First-principles data

* nickel ultraphosphate (space group P2₁/c), neutral Ni monovacancy, Ni-rich limit: r2SCAN+U defect formation energy 8.23 eV
* Pd₅Ga₃ (space group Pbam), neutral Pd monovacancy, 4h site at (0.19, 0.6, 0.5), Pd-rich conditions: r2SCAN defect formation energy 1.30 eV
* Ag₂HfF₆ (space group P-62m), neutral Ag monovacancy, Ag-rich limit: r2SCAN defect formation energy 1.55 eV
* Hf₃Al₃C₅ (space group P6₃/mmc), neutral Hf monovacancy, 4f (1/3, 2/3, z) with z = 0.59, Hf-rich chemical potentials: r2SCAN defect formation energy 5.82 eV
* η-Mn3N2 (space group I4/mmm), neutral N vacancy, N-rich: r2SCAN defect formation energy 1.62 eV
* alpha-strontium metagermanate, neutral O monovacancy, at (0.05, 0.06, 0.9), Wyckoff 8f, μ_O at the O-rich limit: r2SCAN defect formation energy 3.40 eV
* RbReO4 (space group I41/a), neutral O vacancy, O-rich: r2SCAN defect formation energy 4.12 eV
* BiTi₈O₇ (space group Cmmm), neutral Bi monovacancy, Bi-rich limit: r2SCAN defect formation energy 0.72 eV
* BaY₂S₄ (space group Pnma), neutral S monovacancy, 4c site (0.48, 0.25, 0.28), under S-rich conditions: r2SCAN+rVV10 defect formation energy 4.81 eV
* half-Heusler ScNiSb (space group F-43m), neutral Sc monovacancy, Sc-rich limit: r2SCAN defect formation energy 3.50 eV
* InGa7As8 (space group F-43m), neutral In vacancy, In-rich: r2SCAN defect formation energy 3.32 eV
* Ba₂Zn₂As₂O (space group P6₃/mmc), neutral As monovacancy, As-rich limit: r2SCAN defect formation energy 3.55 eV
* sodium ferrite (space group P4₁2₁2), neutral Fe monovacancy, Fe-rich limit: r2SCAN+U defect formation energy 7.81 eV
* PrCr2B6 (space group Immm), neutral Pr vacancy, Pr-rich: r2SCAN defect formation energy 3.59 eV
* Tm2Ni12P7 (space group P-6), neutral Ni vacancy, site 3k at 0.54 0.12 0.5, Ni-rich: r2SCAN defect formation energy 0.60 eV
* Ba₃CrO₆ (space group Cmc2₁), neutral O monovacancy, 8b site (0.16, 0.0, 0.26), under O-rich conditions: r2SCAN defect formation energy 1.96 eV